- cuprostibite (dicopper antimonide): GGA-PBE lattice constant a 4.034 Å, lattice constant c 6.149 Å [lab value: a = 3.99, c = 6.09 Å (Cu2Sb type)]
- hafnium cobalt nickel silicide (HfCoNiSi₂) (No. 119): vdW-DF-cx net moment 0.0 μB per atom
- InSb2Ga6Al3P12 (C2): GGA-PBEsol density of states within about 0.4 eV of the Fermi level 0.155 states/eV per atom
- magnesium germanium nitride (MgGeN₂) (No. 156), neutral antisite Mg on the Ge sublattice, 36-atom cell, chemical potentials of the pure elements: PBE+D3(BJ) (remark: doubtful: it includes the strain energy of another functional's geometry) defect formation energy 0.2 eV